First-principles data

Within r2SCAN+rVV10, a free-standing (100) film of 6 cation layers cut from antipolar orthorhombic (Pbca) HfO2 (indexed on a 10.0 × 5.2 × 5.0 Å cell, at -3% biaxial strain, bare) (remark: not checked against measurements; it may have no barrier to the lower form; only metastable) is found to have a tension-positive surface stress at right angles to the cell's 4.89 Å side of 6.51 N/m and a surface shear stress magnitude along the 4.89 Å cell vector of 0.77 N/m.